{"compound": "amorphous Al2O3 surface with F at an areal density of 7.2 atoms/nm²", "system": "F atom (bonded to 2 Al of the surface; F-surface Al 1.75 to 1.78 Å) of reacted F2 (split into 2 × F (on Al)), 0.90 nm⁻² coverage", "method": "r²SCAN+rVV10", "remark": "one small patch, and a learned potential made the glass; the surface is metastable, as it has a lower form; other products may be lower", "height z (z = 0 at the top heavy atom of the adsorbate-free surface) [Å]": -2.3}
{"compound": "bare Ge(100) p(2×2) surface with tilted dimers", "system": "O atom (bonded to C; O-C 1.16 Å) of intact adsorbed dicobalt hexacarbonyl tert-butylacetylene, 0.78 nm⁻² coverage", "method": "r²SCAN+rVV10", "remark": "partly dissociated, with a bond stretched by over 18%", "height z (z = 0 at the top heavy atom of the adsorbate-free surface) [Å]": 4.9}
{"compound": "bare monoclinic HfO2(001)", "system": "N atom (in C10H30N5Ta; bonded to 2 C and Ta, and to Hf of the surface; N-C 1.48 Å, N-Ta 2.70 Å, N-surface Hf 2.25 Å) of reacted Ta(NMe2)5 (split into C8H24N4Ta (on Hf and O) and C2H6N (on Hf)), coverage 0.95 per nm²", "method": "r²SCAN+rVV10", "remark": "the surface is metastable, as it has a lower form; includes a rearrangement of the slab; other products may be lower", "height z (z = 0 at the top heavy atom of the adsorbate-free surface) [Å]": 1.4}
{"compound": "bare Rh(111)", "system": "F atom (in F5W; bonded to W; F-W 1.89 Å) of the adsorbed product of the step WF6 → WF5* + F*, coverage 1.01 per nm²", "method": "r²SCAN+rVV10", "remark": "the product may have lower forms", "height z (z = 0 at the top heavy atom of the adsorbate-free surface) [Å]": 4.2}